Computed values

## VSe2H, free-standing 2D crystal
DFT-LDA results
electron affinity χ: 4.5 eV

## BSe, free-standing 2D crystal, bilayer, parallel stacking, Se over B
r2SCAN+D3(BJ) results
electron affinity χ: 3.0 eV

## LuOBr, sheet, two layers, parallel, Br over Br
rVV10 results
electron affinity χ: 3.5 eV

## SiS2, free-standing 2D crystal
r2SCAN+D3(BJ) results
electron affinity χ: 5.0 eV

## MgCaSbI, free-standing 2D crystal, bilayer, parallel stacking, I over Sb
r2SCAN+D3(BJ) results
electron affinity χ: 3.6 eV

## SnZnS2, sheet
DFT (PBEsol) results
remark: doubtful
electron affinity χ: 3.3 eV

## Pb2Bi2S5, sheet
rev-vdW-DF2 results
electron affinity χ: 5.4 eV

## Sc2Se3, sheet, two layers, parallel, Se over Se
rev-vdW-DF2 results
electron affinity χ: 5.1 eV